DFT results

Task: estimate the r2SCAN meta-GGA result for Zr₂PbBaO₆ (space group Cmcm, no. 63).
Answer: volume per atom 14.6 Å³/atom

Task: estimate the RPBE result for Hf2Zr3C5 (space group R-3m) (-0.5% biaxial strain in the (10-10) plane).
Answer: DOS within ~0.2 eV of EF 0.147 states/eV per atom

Experimentally, AlP (F-43m) has a band gap of 2.42 eV (cubic).
Task: estimate the PBE0 result for cubic aluminum monophosphide.
Answer: theoretical band-gap energy 3.13 eV

Task: estimate the DFT (PBE) result for ordered Cd₀.₅Zn₀.₅Te (space group Pmm2, no. 25) (under biaxial strain of +1.5% in the (001) plane, other dimensions fixed).
Answer: mean nearest-neighbour distance 2.775 angstrom, shortest Te–neighbor distance in the first coordination shell 2.727 angstrom and longest Te–X distance (X = first-shell neighbor) 2.874 angstrom

Task: estimate the r2SCAN+rVV10 result for W2CSi (space group R-3m).
Answer: formation enthalpy 0.15 eV atom⁻¹

When Sn3N4 (γ, spinel, Fd-3m) at ambient pressure is measured, the band gap is 1.6 eV (direct, approximate).
Task: estimate the DFT-LDA result for spinel tritin tetranitride (at p = 3 GPa).
Answer: theoretical direct gap Eg,dir 1.138 eV

Q: What does DFT (PBE) give for CrHf₄Si (space group P4/mcc, no. 124)?
A: The a-axis length is 6.588 angstrom and the unit-cell edge length c is 5.193 angstrom.

Task: estimate the PBE+D3(BJ) result for HfSSe (space group P3m1) (+4.5% shear strain between [1-100] and [0001]).
Answer: theoretical direct gap Eg,dir 1.499 eV

Q: What does r2SCAN meta-GGA give for ordered Sn₀.₈₇₅Ge₀.₁₂₅ (space group Cm, no. 8)?
A: The ⟨dNN⟩ (Ge site, 4-fold coordination) is 2.713 angstrom.

Q: What does r2SCAN meta-GGA give for CdZnSn2O6 (space group R3) (-1.5% uniaxial strain along [11-20])?
A: The volume per atom is 12.2 Å³/atom.

Task: estimate the DFT-LDA result for Hf₅Sc (space group P6̄2m, no. 189) (at p = 4 GPa).
Answer: theoretical band-gap energy 0.00 eV

Q: What does rev-vdW-DF2 give for SnCdO₂ (space group P4/nmm, no. 129)?
A: The DOS within ~0.2 eV of EF is 0.187 states/eV per atom.